DFT results

Zn6S5Te (C2) by HSE06 -> lattice constant a 12.39 Å, lattice constant b 5.542 Å, lattice constant c 7.846 Å, density 4.419 g/cm³, mean distance to the nearest neighbour 2.374 Å, β of the conventional cell 108.4 °
Cu$_{2}$ZnGeTe$_{4}$ (I-4), Ni-for-Zn substitution ($\mathrm{Ni_{Zn}}$), 1 in 4 by LDA (remark: doubtful: the moment doesn't fit the electron count, so bands are partly filled on this k-mesh) -> net spin moment of the cell 0.594 μB, largest spin moment on one atom 0.253 μB
stibnite (antimony trisulfide), vanadium-for-Sb substitution (3-fold site), 1 in 16 by rVV10 -> net spin moment of the cell 2 μB, largest spin moment on one atom 1.755 μB
Pt$_{8}$Pd, slab model of the (110) surface, about 12 Å thick ({100} on the underlying cubic axes), with Ru for the outermost Pt by HSE12s -> work function 5.5 eV
V4In2CN (P-3m1), (10-10) surface, 7.8 Å film by PBEsol -> mean distance to the nearest neighbour 2.176 Å, distance between the film's outermost nuclei 7.347 Å, shortest distance between two atoms 1.885 Å
SnZnCrSe4 (Imma), Ga substituting for Sn, 1 in 4 by HSE03 -> net spin moment of the cell 11.79 μB, largest spin moment on one atom 3.279 μB
Ta3Ir5 (Cmmm), neutral Ta vacancy (next to 10 Ir and 2 Ta), 32-atom cell, Ir-rich by r²SCAN -> defect formation energy 1.1 eV
In$_{3}$Ga$_{2}$P$_{5}$ (Imm2) by HSEsol -> theoretical band gap 1.6 eV